Computed values

Q: What does PET-OMat-S (machine-learned potential) give for Al3Co (P4_2/mnm, no. 136)?
A: The elastic stiffness c44 is 81.75 GPa, the Poisson's ratio (Voigt–Reuss–Hill average) is 0.254, the longitudinal sound velocity vl (polycrystalline) is 7.162 km s⁻¹, the polycrystalline shear wave velocity is 4.114 km s⁻¹ and the θD from the mean sound velocity is 546.9 K.

Task: estimate the r2SCAN meta-GGA result for ordered Zr0.5Ti0.5Mn2 (10-10) (P-3m1, no. 164) (d_slab = 12.4 Å).
Answer: N(E) within ~0.2 eV of EF 1.127 states/eV per atom

Q: What does HSE12s give for Al6NiZn2 (10-10) (P-62m, no. 189) (d_slab = 11.9 Å) (remark: doubtful: it includes the strain energy of another functional's geometry)?
A: The surface energy per unit area is 0.86 J/m^2.

Task: estimate the DFT-LDA result for CaCdGe (P4/nmm, no. 129).
Answer: N(E) within ~0.4 eV of EF 0.282 states/eV per atom

Task: estimate the BEEF-vdW result for a 2D form of Ag2Br6Ru (R-3, no. 148) (number of layers: 2).
Answer: largest local magnetic moment (spin contribution) 1.225 μ_B

Q: What does AM05 give for Pb4S3Sn2Te3 (P3m1, no. 156)?
A: The calculated largest gap near EF is 0.205 eV and the calculated HOMO-LUMO energy gap ΔEHL is 0.205 eV.

Task: estimate the HSE06 hybrid DFT result for a (110) film of InGaAs2 (about 8 Å thick, with P for the outermost As).
Answer: conduction band minimum below the vacuum level 3.77 eV

Q: What does HSE06 hybrid DFT give for the (100) surface of avogadrite (KBF4) (Pnma) (4.3 Å film)?
A: The ionization potential is 10.47 eV.

Task: estimate the HSE06+D3(BJ) result for a neutral H interstitial defect in S3Se5TaW3 (P3m1, no. 156) (36-atom supercell, elemental reference states) (remark: doubtful: it includes the strain energy of another functional's geometry).
Answer: formation energy E_f -0.90 eV

Task: estimate the r2SCAN meta-GGA result for a neutral Pt vacancy in MgTiPtPd (F-43m) (32-atom cell).
Answer: average displacement of first-nearest-neighbor atoms away from the defect site -0.039 Å and max. displacement of host atoms 0.123 Å

Q: What does DFT (PBEsol) give for IO6PbSc (P312, no. 149)?
A: The volume per atom is 14.5 Å³ per atom.

Q: What does HISS give for a neutral S monovacancy (site 2 of 2) in Cd5S2Te4Zn (Pm, no. 6) (supercell of 24 atoms)?
A: The calculated largest gap near EF is 1.762 eV and the calculated HOMO-LUMO energy gap ΔEHL is 1.762 eV.

Task: estimate the r2SCAN meta-GGA result for a neutral Al monovacancy (next to 9 Al and 3 Cu) in Al5Cu2 (R-3m, no. 166) (in the aluminum-rich limit, using a cell of 49 atoms).
Answer: formation energy E_f 0.95 eV

Q: What does HSE06 hybrid DFT give for Ru6V5Zn (010) (Cmmm, no. 65) (d_slab = 12.6 Å)?
A: The calculated energy band gap is 0.00 eV.

Q: What does r2SCAN+rVV10 give for MnTe4Ti (P-3m1, no. 164)?
A: The N(E) within ~0.4 eV of EF is 0.461 states/eV per atom, the spin polarisation near the Fermi level is 44.62 % and the largest local magnetic moment (spin contribution) is 3.627 μ_B.

Task: estimate the DFT-LDA result for IrNi4Zn5 (110) (P4/mmm, no. 123) (d_slab = 8.3 Å) (remark: doubtful).
Answer: N(E) within ~0.2 eV of EF 0.538 states/eV per atom

Q: What does PET-OMAD-S (machine-learned potential) give for Al2As5B4Sb (Cm, no. 8)?
A: The formation enthalpy is 0.09 eV atom⁻¹.

Task: estimate the DFT (PBEsol) result for Ru on the Cd site in zinc-blende CdSe (substitution level 1/16).
Answer: substitution energy 3.27 eV

Q: What does HSEsol give for a sheet of SrH2S2 (P-3m1) (2 layers)?
A: The calculated minimum direct energy gap is 4.771 eV and the hole effective mass mh* harmonically averaged over directions is 0.794 m_0.

Task: estimate the r2SCAN meta-GGA result for AuCu2Y3 (P4/mmm, no. 123) (remark: doubtful).
Answer: Hill-averaged shear modulus GH 33.53 GPa, Poisson's ratio (Voigt–Reuss–Hill average) 0.317, longitudinal sound velocity vl (polycrystalline) 4.063 km s⁻¹, polycrystalline shear wave velocity 2.103 km s⁻¹ and θD from the mean sound velocity 251.8 K

Q: What does r2SCAN+D3(BJ) give for a 2D form of Bi2Te3-type In2Te3 (R-3m, no. 166) (number of layers: 2)?
A: The vacuum work function is 5.50 eV.

Task: estimate the HSE06 hybrid DFT result for AgIrLa2 (11-20) (R-3m, no. 166) (d_slab = 12.6 Å).
Answer: N(E) within ~0.2 eV of EF 0.470 states/eV per atom

Task: estimate the r2SCAN+rVV10 result for the (001) surface of PbVO3Cl (Pnma) (7.1 Å film).
Answer: surface energy per unit area 0.38 J/m^2

Task: estimate the vdW-DF2 result for Cu6PdPt5 (001) (P2/m, no. 10) (d_slab = 13.0 Å) (remark: doubtful: it includes the strain energy of another functional's geometry).
Answer: surface energy per unit area 0.83 J/m^2

Q: What does rMS-RPBEl give for BaF4H2O2Te (100) (Pmn2_1, no. 31) (d_slab = 8.2 Å)?
A: The ionization potential is 6.82 eV.

Q: What does DFT-LDA give for Mg on the Al site (site 3 of 3) in Al3Ga4InN8 (Cm, no. 8) (substitution level 1/9) (remark: doubtful: the moment doesn't fit the electron count, so bands are partly filled on this k-mesh)?
A: The cell spin magnetic moment is 0.701 μ_B and the largest local magnetic moment (spin contribution) is 0.059 μ_B.

Q: What does r2SCAN meta-GGA give for Ge on the Al site in C15 Al2Sc (substitution level 1/16)?
A: The a-axis length is 7.544 Å, the average bond length at the dopant site (6 nearest neighbors) is 2.693 Å and the relative change in volume per atom is -0.451 %.

Task: estimate the DFT-LDA result for CdCu2S3SeSi (010) (Cm, no. 8) (d_slab = 11.6 Å).
Answer: calculated minimum direct energy gap 1.062 eV

Q: What does rVV10 give for a sheet of CdPSe2S (C2/m) (2 layers)?
A: The calculated energy band gap is 1.13 eV.

Q: What does r2SCAN meta-GGA give for C on the Se site in rock-salt MgSe (Fm-3m, no. 225) (substitution level 1/27) (remark: doubtful)?
A: The largest local magnetic moment (spin contribution) is 1.220 μ_B.

Q: What does r2SCAN meta-GGA give for a neutral H monovacancy (site 2 of 2) in CsF4H4MnO2 (C2/c, no. 15) (24-atom supercell, elemental reference states) (remark: doubtful: it includes the strain energy of another functional's geometry)?
A: The formation energy E_f is 1.52 eV.

Task: estimate the r2SCAN+rVV10 result for Au substituting for Ni in FeNiZn2 (P4/mmm) (1 in 8).
Answer: N(E) within ~0.4 eV of EF 0.477 states/eV per atom, spin polarisation near the Fermi level -37.15 %, cell spin magnetic moment 19.9 μ_B and largest local magnetic moment (spin contribution) 2.824 μ_B